DFT results

| Crystal | Symmetry | Method | Remark | Excess enthalpy over a mechanical mixture of R3 BaLa₂HfO₆ and R3 BaSc₂HfO₆ [meV/atom] |
|---|---|---|---|---|
| HfScLaBaO₆ | R3 | r²SCAN0 | doubtful: it includes the strain energy of another functional's geometry | -15.07 |